First-principles data

MoNbS4 (space group P-6m2) (under -1.2% of biaxial strain in the (0001) plane) was studied in GFN1-xTB (tight binding), where its density of electronic states g(E) within roughly 0.4 eV on either side of the Fermi level equals 0.463 states/eV per atom.

A neutral Cd vacancy (11-fold site) in Au5Cd8 (space group I-43m) (26-atom cell) was studied in r2SCAN+D3(BJ) (remark: doubtful), where its density of electronic states g(E) within roughly 0.4 eV on either side of the Fermi level equals 0.289 states/eV per atom.

Within DFT-r2SCAN, W₃AlC₂ (space group P6₃/mmc, #194) is found to have a density of electronic states g(E) within roughly 0.4 eV on either side of the Fermi level of 0.637 states/eV per atom.

Ru2Fe4Co5Ni (space group I4/mmm) was studied in DFT-PBEsol, where its density of electronic states g(E) within roughly 0.4 eV on either side of the Fermi level equals 1.272 states/eV per atom, its spin polarization ratio near the Fermi energy equals -8.74 % and its largest on-site spin moment equals 2.371 μ_B.

Within r2SCAN+SOC, Al substituting for Sn in SnSi3 (space group R-3m) (1 in 8) is found to have a density of electronic states g(E) within roughly 0.4 eV on either side of the Fermi level of 0.083 states/eV per atom.

Sc₃P₂ (space group P4/m, #83) was studied in DFT-PBEsol, where its density of electronic states g(E) within roughly 0.4 eV on either side of the Fermi level equals 0.835 states/eV per atom.

HfTaC2 (space group Cm) was studied in DFT-PBE, where its density of electronic states g(E) within roughly 0.4 eV on either side of the Fermi level equals 0.256 states/eV per atom.

Within DFT-r2SCAN, molybdenum-site indium (In(Mo)) in MoVS₂Te₂ (space group P-6m2, #187) (substitution level 1/4) is found to have a density of electronic states g(E) within roughly 0.4 eV on either side of the Fermi level of 0.413 states/eV per atom, a spin polarization ratio near the Fermi energy of -18.18 %, a total spin magnetic moment of the cell of 4.827 μ_B and a largest on-site spin moment of 1.227 μ_B.

Within DFT-PBEsol, nitrogen-site oxygen (O(N)) (site 1 of 4) in Ti₃Mo₃C₂N₄ (space group P3m1, #156) (8.33% O substitution) is found to have a density of electronic states g(E) within roughly 0.4 eV on either side of the Fermi level of 0.448 states/eV per atom.

Magnesium-site cadmium (Cd(Mg)) in MgCuZn (space group Imma, #74) (25% Cd substitution) was studied in AM05, where its density of electronic states g(E) within roughly 0.4 eV on either side of the Fermi level equals 0.220 states/eV per atom.

A neutral Ga vacancy in FeGa2Se4 (space group P-42m) (28-atom cell) was studied in DFT-PBE, where its density of electronic states g(E) within roughly 0.4 eV on either side of the Fermi level equals 0.406 states/eV per atom, its total spin magnetic moment of the cell equals 0.000 μ_B and its largest on-site spin moment equals 3.223 μ_B.

PtTe₂ (space group P-3m1, #164) was studied in PBE+D3(BJ), where its density of electronic states g(E) within roughly 0.4 eV on either side of the Fermi level equals 0.387 states/eV per atom.

Within DFT-PBE, HfZrH₄ (space group Imma, #74) is found to have a density of electronic states g(E) within roughly 0.4 eV on either side of the Fermi level of 0.232 states/eV per atom.

A neutral vacant nitrogen site (Va(N)) (next to 6 Nb) in ZrNb₃C₂N₂ (space group P3m1, #156) (supercell size: 32 atoms) was studied in DFT-PBEsol, where its density of electronic states g(E) within roughly 0.4 eV on either side of the Fermi level equals 0.369 states/eV per atom.

Within DFT-PBE, TiRhCu₂Al₈ (space group P422, #89) is found to have a density of electronic states g(E) within roughly 0.4 eV on either side of the Fermi level of 0.481 states/eV per atom.

YIn₃N₄ (space group Pm-3m, #221) was studied in LAK, where its density of electronic states g(E) within roughly 0.4 eV on either side of the Fermi level equals 0.060 states/eV per atom.